Calculated properties

Within DFT-r2SCAN, tetragonal Mn4FeAl5 (P4/mmm, tetragonal) is found to have an average volume per atom of 14 Å³/atom.